First-principles data

[r2SCAN+rVV10] Ta3N5 in the amorphous state, reaction Ta-N + HBr → Ta-Br + H-N of one molecule with one Ta-N bond, one 1.94 Å bond screened for low product energy, nearest neighbours 5 N for the attacked Ta and 3 Ta for the leaving N, whose remaining bonds lie 100° and 102° from this one (remark: this method missed its lab check on reaction energies; a learned potential made the glass; other bonds change too; the search is unsure in glasses with a metal; the molecule falls apart with no barrier; the attacked bond doesn't fully break): overall reaction energy from the free gas molecule and guest-free glass to the product (negative if downhill) = -0.63 eV
[r2SCAN on r2SCAN+rVV10 geometries] free-standing (001) slab of monoclinic (P21/c) HfO2 with 6 cation layers, La,F co-doped 2×1 cell, 1 La on Hf and 1 F on O per 53 Å² cell, bare, dopants in the second cation layer (remark: the same calculation in r2SCAN+rVV10 missed its lab check; includes a lasting rearrangement of the host): E_seg vs. slab center (negative favors segregation) = -0.564 eV per La
[r2SCAN molecular dynamics] MoS2 (moly disulfide), Mo recoil, 2H phase, PKA bonded to 6 S atoms, 150-atom cell at 0 K, r2SCAN+rVV10 lattice constants, PKA launched ~3° off [0001] and 48° from the vector to a bonded neighbour, aimed 0.2 Å wide of the S atom 4.7 Å in front (remark: not checked against measurements): stored energy E_stored of the relaxed displacement damage from a primary knock-on atom of 17.2 eV = 7.30 eV
[optB88-vdW//rev-vdW-DF2] H adatom on Si-terminated PtSi(011) (b < a < c setting) with 3.8 CH3 nm⁻² preadsorbed, periodic surface cell of 1.58 square nanometres (remark: the same calculation in rev-vdW-DF2 missed its lab check on clean surfaces): ΔEf (vs. H2(g)) = -0.62 eV, E_ads − E_ads(clean surface), positive if weaker = 0.01 eV
[HSE06 on r2SCAN geometries] amorphous oxide of In and Zn in the atomic ratio 1:1, O atom (bonded to 2 In and 2 Zn; to 2 In and 1 Zn without the defect; 2.65 Å from the defect) at interstitial H (charge -1; as H on metal; nearest metals In at 1.9 Å, Zn at 2.0 Å, In at 2.2 Å, In at 3.0 Å and In at 3.4 Å) (remark: such values missed their lab check; a learned potential made the glass; usually not the lowest form at this charge; includes a lasting rearrangement of the glass): ¹⁷O quadrupole coupling C_Q (eQV_zz/h) = 1.88 MHz
[HSE06] alpha-aluminum(III) oxide, Ge dopant on an Al site next to a Mg dopant on an Al site (GeAl–MgAl), charge -1, spin 1/2, about C3 symmetry, nucleus: O with 4 Al at 1.83 to 2.00 Å, 4.22 Å from the atom with the most spin, mean of 3 alike (remark: this charge is never the stable one): smallest-magnitude principal value of the ¹⁷O hyperfine tensor = -5.46 MHz, ¹⁷O A-tensor eigenvalue of intermediate magnitude = -5.55 MHz, largest-magnitude principal value of the ¹⁷O hyperfine tensor = -7.93 MHz, core spin-polarisation contribution to A_iso(¹⁷O) = 0.46 MHz
[TASK on r2SCAN geometries] In2O3 (Ia-3) with Ge on 1.56% of the In sites (4.8×10²⁰ cm⁻³), periodic array of neutral dopants, site beside 6 O, at the undoped r2SCAN lattice, site symmetry -3, no spin-orbit coupling (remark: not checked against measurements; another form is close in energy, and other methods may prefer it): EF − E_CBM = 0.759 eV
[optB88-vdW on rev-vdW-DF2 geometries] pristine m-ZrO2(001), ordered monolayer of the alcohol C10H5F17O (R-OH → RO* + H*, R = 1H,1H,2H,2H-perfluorodecyl, H* on a surface anion) (remark: not checked against measurements; the surface may rebuild to a lower form; a small difference, which magnifies errors; at one density or more, the reference surface relaxed to a lower form): energy change per molecule added on taking the packing density from 1.86 to 2.48 per nm² (negative if energy is released) = -2.8 eV